Simulation summary

Calculations on anatase TiO2 co-doped with 2 Ga and 1 Mo on Ti sites per 16 formula units (lowest-energy arrangement identified, zero stress, space group P-4m2, ideal anatase setting with a ≤ b, monodomain, clamped (constant-strain) response at 0 K) with DFT-PBEsol (remark: the same calculation in r2SCAN+rVV10 missed its lab check) yield a mean static permittivity of 42.8, a static permittivity along a of 51.5, a static permittivity along b of 51.5 and a static permittivity along c of 25.4.